Formula & System & Theory & Remark & Result \\
\hline
surface reaction HCOOH_ads → CHOH_ads + O_ads on Mo(110) with 2.7 × 10¹⁴ cm⁻² of preadsorbed N(CH$_3$)$_2$ & 1.12 nm² cell & rev-vdW-DF2 & this method missed its lab check on clean surfaces' barriers; the barrier may be too high, as the path starts above the reactants' lowest state & forward barrier E$_a$,fwd, referenced to the adsorbed reactant 0.34 eV; reverse activation barrier from the separately adsorbed products 1.66 eV; TS energy shift, covered minus clean surface, gas-referenced 0.09 eV \\
reaction Ni(tmeda)* → Ni(CH3N(CH2)CH2CH2N(CH3)CH3)* + H* on Al-terminated NiAl(100) & tmeda: tetramethylethylenediamine & RPBE//rev-vdW-DF2 & the barrier may be too low, as DFT didn't follow the whole path & forward barrier E$_a$,fwd, referenced to the adsorbed reactant 1.38 eV \\
surface reaction (CH3)2NNH2* → N(CH3)2* + NH2* on Ir(111) precovered with 1.9 (EtCp)/nm² & cell cross-section 1.61 nm^2 & r2SCAN+rVV10//rev-vdW-DF2 & the same calculation in rev-vdW-DF2 missed its lab check on clean surfaces' barriers & forward barrier E$_a$,fwd, referenced to the adsorbed reactant 0.19 eV \\
CH$_2$CCHC(CH$_2$)OH* → CH$_2$CCHC(CH$_2$)O* + H* on the Ni/Si-terminated NiSi(010) surface (lattice parameters b < a < c) & - & optB88-vdW//rev-vdW-DF2 & the same calculation in rev-vdW-DF2 missed its lab check & forward barrier E$_a$,fwd, referenced to the adsorbed reactant 0.66 eV; transition-state energy relative to the gas-phase reactant -2.73 eV \\